{"compound": "cubic KTaO3", "system": "under biaxial strain of +2% in the (110) plane", "method": "DFT-LDA", "remark": "doubtful", "orientationally averaged effective hole mass (harmonic average) [m₀]": 1.431}
{"compound": "ordered Mg0.5Zn0.5CaO2", "space_group": "Pmm2, orthorhombic", "method": "rev-vdW-DF2", "orientationally averaged effective hole mass (harmonic average) [m₀]": 1.333}
{"compound": "LiNCO", "space_group": "R-3, rhombohedral", "method": "r2SCAN meta-GGA", "orientationally averaged effective hole mass (harmonic average) [m₀]": 2.921}
{"compound": "rhombohedral UCdO4", "system": "under biaxial strain of +1.5% in the (0001) plane", "method": "r2SCAN meta-GGA", "orientationally averaged effective hole mass (harmonic average) [m₀]": 1.651, "energy difference ΔE with respect to the unstrained lattice [meV/atom]": 3.549, "average in-plane stress (tensile positive) [GPa]": 2.891}
{"compound": "BiFe2F9", "space_group": "P321, trigonal", "method": "DFT (PBEsol)", "remark": "not the ground state", "orientationally averaged effective hole mass (harmonic average) [m₀]": 1.161, "highest spin magnetic moment among all atomic sites [μB]": 4.176}
{"compound": "C5H9NO6S", "space_group": "P-1, triclinic", "system": "[001] axis strained by +3%, remaining dimensions unchanged", "method": "HSE06+D3", "remark": "doubtful", "orientationally averaged effective hole mass (harmonic average) [m₀]": 8.071}
{"compound": "Pb3CdSeTe3", "space_group": "Cm, monoclinic", "system": "+3% biaxial strain parallel to (001), zero out-of-plane strain", "method": "r2SCAN meta-GGA", "remark": "doubtful", "orientationally averaged effective hole mass (harmonic average) [m₀]": 0.349, "energy difference ΔE with respect to the unstrained lattice [meV/atom]": 18.08}
{"compound": "K2SiBr6", "space_group": "I4/m, tetragonal", "method": "HSEsol", "remark": "doubtful", "orientationally averaged effective hole mass (harmonic average) [m₀]": 1.356}
{"compound": "Na3Ba3Sb2Bi", "space_group": "P-62m", "method": "optB88-vdW", "orientationally averaged effective hole mass (harmonic average) [m₀]": 0.218}
{"compound": "PN2Br5", "space_group": "P1", "method": "PBEsol+D3", "remark": "doubtful", "orientationally averaged effective hole mass (harmonic average) [m₀]": 1.758}
{"compound": "C14H16N2S6", "space_group": "P-1, triclinic", "system": "at a pressure of 4 GPa", "method": "r2SCAN+D3(BJ)", "remark": "doubtful", "orientationally averaged effective hole mass (harmonic average) [m₀]": 1.258}
{"compound": "SrCa2MoN4", "space_group": "Pmn2_1, orthorhombic", "method": "TASK", "remark": "doubtful", "orientationally averaged effective hole mass (harmonic average) [m₀]": 1.788}
{"compound": "cubic PbTiO3", "space_group": "Pm-3m", "method": "DFT (PBEsol)", "orientationally averaged effective hole mass (harmonic average) [m₀]": 0.414, "median of the energy distribution of optical transitions [eV]": 5.056}
{"compound": "YOBr", "space_group": "R-3m, rhombohedral", "system": "using the YOCl cell parameters", "method": "r2SCAN+D3(BJ)", "orientationally averaged effective hole mass (harmonic average) [m₀]": 1.021, "G_VRH [GPa]": 39.07, "Hill-averaged Young's modulus [GPa]": 101.5, "single-crystal elastic constant C11 [GPa]": 157.1, "single-crystal elastic constant C12 [GPa]": 67.46}
{"compound": "Nb2SbO7F", "space_group": "Cmmm", "system": "+3% biaxial strain in the (001) plane", "method": "HSE06 hybrid DFT", "remark": "doubtful", "orientationally averaged effective hole mass (harmonic average) [m₀]": 2.309}
{"compound": "ordered Ge0.25Sn0.75S1.75Se0.25", "space_group": "R3m, rhombohedral", "system": "using the HfSn3S7Se cell parameters", "method": "DFT (PBEsol)", "orientationally averaged effective hole mass (harmonic average) [m₀]": 0.819}
{"compound": "Na2PtC6N6", "space_group": "P-31m, trigonal", "method": "AM05", "remark": "doubtful", "orientationally averaged effective hole mass (harmonic average) [m₀]": 3.594}
{"compound": "C4H12Si", "space_group": "Pnma, orthorhombic", "system": "at a pressure of 6 GPa", "method": "non-SCC DFTB+LJ (tight binding)", "remark": "doubtful", "orientationally averaged effective hole mass (harmonic average) [m₀]": 6.871}
{"compound": "PbBi2O6", "space_group": "P-31m, trigonal", "method": "r2SCAN+rVV10", "orientationally averaged effective hole mass (harmonic average) [m₀]": 0.611}
{"compound": "La4Cu4O4SSe3", "space_group": "P4mm", "system": "-0.8% uniaxial strain along [110]", "method": "DFT (PBEsol)", "orientationally averaged effective hole mass (harmonic average) [m₀]": 0.581, "energy difference ΔE with respect to the unstrained lattice [meV/atom]": 0.522, "uniaxial stress σ (positive in tension) [GPa]": -1.136}
{"compound": "Pb4MgS3Se2", "space_group": "I4mm", "system": "+3% shear strain between [100] and [001]", "method": "AM05", "remark": "doubtful: the cells may differ in a second way, such as a distortion that only some of them made, so their differences needn't come from the stated change", "orientationally averaged effective hole mass (harmonic average) [m₀]": 0.279}
{"compound": "BaHfSb2O8", "space_group": "P-3m1, trigonal", "method": "DFT (PBEsol)", "remark": "doubtful", "orientationally averaged effective hole mass (harmonic average) [m₀]": 2.673}
{"compound": "C16H2Br2F10N4", "space_group": "P-1, triclinic", "system": "at a pressure of 2 GPa", "method": "rVV10", "remark": "doubtful", "orientationally averaged effective hole mass (harmonic average) [m₀]": 2.820}
{"compound": "Li2KICl2", "space_group": "I-42m", "system": "on the lattice of Li2TlICl2", "method": "DFT-LDA", "remark": "doubtful", "orientationally averaged effective hole mass (harmonic average) [m₀]": 1.666}
{"compound": "ZnInGaSe3Te", "space_group": "P1, triclinic", "system": "-2.4% strain applied along the [100] axis", "method": "PBEsol+D3(BJ)", "orientationally averaged effective hole mass (harmonic average) [m₀]": 0.262}
{"compound": "CsBH2F2", "space_group": "P1, triclinic", "method": "optB88-vdW", "remark": "doubtful", "orientationally averaged effective hole mass (harmonic average) [m₀]": 9.113}
{"compound": "CdZnGeSe4", "space_group": "I-4, tetragonal", "method": "TASK", "remark": "doubtful", "orientationally averaged effective hole mass (harmonic average) [m₀]": 0.450}
{"compound": "SrAuO2", "space_group": "C2/m", "system": "-0.5% uniaxial strain along [010]", "method": "r2SCAN meta-GGA", "remark": "doubtful", "orientationally averaged effective hole mass (harmonic average) [m₀]": 1.448}
{"compound": "Rb2SrF2I2", "space_group": "I4/mmm, tetragonal", "system": "using the Rb2CaF2I2 cell parameters", "method": "OFR2", "orientationally averaged effective hole mass (harmonic average) [m₀]": 0.987}
{"compound": "Li6TaBiO8", "space_group": "Fmm2, orthorhombic", "method": "DFT (PBEsol)", "remark": "doubtful", "orientationally averaged effective hole mass (harmonic average) [m₀]": 2.500}
{"compound": "Mg7S5Se2", "space_group": "R-3m, rhombohedral", "system": "under biaxial strain of -2.4% in the (0001) plane", "method": "r2SCAN meta-GGA", "orientationally averaged effective hole mass (harmonic average) [m₀]": 0.519, "energy difference ΔE with respect to the unstrained lattice [meV/atom]": 12.09, "average in-plane stress (tensile positive) [GPa]": -4.513}
{"compound": "Ba2BiTaO6", "space_group": "R-3", "system": "-1.6% uniaxial strain along [11-20]", "method": "DFT (PBEsol)", "remark": "doubtful: the cells may differ in a second way, such as a distortion that only some of them made, so their differences needn't come from the stated change", "orientationally averaged effective hole mass (harmonic average) [m₀]": 0.418, "energy difference ΔE with respect to the unstrained lattice [meV/atom]": -0.812, "uniaxial stress σ (positive in tension) [GPa]": -0.413}